Q: What does r2SCAN, on the structure from HSE06, of the electrons alone, at long wavelengths give for Zn2Ge3O8 (space group P4332)?
A: The refractive index in r2SCAN is 1.915 and the birefringence in r2SCAN is 0.000.

Q: What does DFT-r2SCAN give for NaErTi2O6 (space group Pmn21)?
A: The electronic permittivity is 5.52.

Q: What does DFT-PBEsol give for Ruddlesden–Popper Ti₃Sr₄O₁₀ (temperature: 300)?
A: The lattice thermal conductivity along c at 300 K by the Boltzmann equation in PBEsol is 4.18 W/(m K).

Q: What does DFT-r2SCAN give for the (100) surface of AlYSe₃ (space group Pm, #6) (remark: may be polar)?
A: The surface energy is 0.35 J/m2.

Q: What does strained cells' stresses (r2SCAN+rVV10) give for SnP2Se3S3 (space group R3)?
A: The longitudinal modulus, as AMSET was given it is 44 GPa.

Q: What does r2SCAN+rVV10 give for SnCd₂SiP₄ (space group I-4, #82)?
A: The lattice thermal conductivity along a at 300 K by the Boltzmann equation in r2SCAN is 12.53 W/(m K), the lattice thermal conductivity along b at 300 K by the Boltzmann equation in r2SCAN is 12.53 W/(m K), the lattice thermal conductivity along c at 300 K by the Boltzmann equation in r2SCAN is 10.66 W/(m K), the free path beyond which half of the heat is carried at 300 K by the Boltzmann equation in r2SCAN is 417.7 nm, the mean lattice thermal conductivity with one isotope of each element at 300 K by the Boltzmann equation in r2SCAN is 12.27 W/(m K) and the share of the heat-carrying phonons' scattering that is by four-phonon collisions in r2SCAN with dispersion forces at 300 K is 12.7 %.

Task: estimate the r2SCANh result for In₅Y₃O₁₂ (space group Ia-3d, #230).
Answer: volume 13.6 Å³/atom

Q: What does DFT-r2SCAN give for Bi₃Sn₃Zr₁₀ (space group P-62m, #189)?
A: The width of the hyperbolic range of photon energy is 0.00 eV, the chroma C* is 6, the lightness L* is 75.8, the redness a* is -3, the yellowness b* is 5 and the least plasma energy over polarisations is 1.33 eV.

Task: estimate the DFT-r2SCAN result for TaTiGaO₆ (space group P4₂nm, #102).
Answer: volume 10.7 Å³/atom

Q: What does the Boltzmann equation for a metal (on r2SCAN's electron-phonon coupling, with PBEsol's spin-orbit correction) give for AuCu3-type Pd₃Lu?
A: The mean free path of electrons at 300 K in r2SCAN, with any correction for spin-orbit coupling is 19.3 nm, the phonon-limited resistivity at 300 K in r2SCAN, with any correction for spin-orbit coupling is 9.51 μΩ cm, the resistivity at 300 K of a square wire 8 nm wide in r2SCAN, with any correction for spin-orbit coupling is 20.9 μΩ cm, the Drude lifetime of the electrons at 300 K in r2SCAN, with any correction for spin-orbit coupling is 22.3 fs, the ratio of the highest to the lowest resistivity by direction in r2SCAN, with any correction for spin-orbit coupling is 1.00 and the phonon-limited resistivity at 300 K along the best direction in r2SCAN, with any correction for spin-orbit coupling is 9.51 μΩ cm.

Q: What does DFT-PBEsol give for the (110) surface of TaGe (space group P2₁3, #198)?
A: The surface energy is 2.03 J/m2.

Task: estimate the r2SCAN, for the best-conducting or the mean polarisation result for Zr₂Se₃ (space group C2/m, #12) (wavelength: 633, thickness: 10) (remark: above a zero of ε1 at 1.97 eV that is too damped to count).
Answer: energy of the lowest plasmon for the best-conducting or the mean polarisation 19.43 eV

Q: What does DFT-r2SCAN give for BeCd₃S₄ (space group I-42m, #121)?
A: The volume is 22.0 Å³/atom.

Q: What does r2SCANh, of the electrons alone, at long wavelengths give for InNbO4 (space group P2/c)?
A: The birefringence is 0.101 and the refractive index is 2.140.

Q: What does Meep, on r2SCAN give for Heusler InZrNi₂ (space group Fm-3m, #225)?
A: The wire-grid extinction ratio at 365 nm is 35.3 dB and the wire-grid transmittance at 365 nm is 64 %.

Q: What does r2SCAN+U give for WYO₄ (space group Cmmm, #65) (remark: without LO-TO splitting)?
A: The highest zone-center phonon frequency is 828 cm-1.